Simulation summary

calcite CaCO3 (R-3c), +2.25% biaxial strain in the (10-10) plane
functional: PET-MAD-S 1.6 (machine-learned potential)
elastic strain energy: 4.768 meV atom⁻¹
average in-plane normal stress (+ tensile, − compressive): 2.658 GPa

La2Y2O4TeSe (Amm2), under biaxial strain of -1% in the (001) plane
functional: r²SCAN
elastic strain energy: 2.473 meV atom⁻¹
average in-plane normal stress (+ tensile, − compressive): -2.008 GPa

SiSSe (Ima2), under biaxial strain of +1% in the (010) plane
functional: r²SCAN+rVV10
remark: doubtful: it relaxed to a cell whose proportions differ from the given one's by over 8%
elastic strain energy: 0.878 meV atom⁻¹
average in-plane normal stress (+ tensile, − compressive): 0.531 GPa

Al2AsSb (I-42d), under biaxial strain of -1.2% in the (001) plane
functional: r²SCAN
elastic strain energy: 2.454 meV atom⁻¹
average in-plane normal stress (+ tensile, − compressive): -1.274 GPa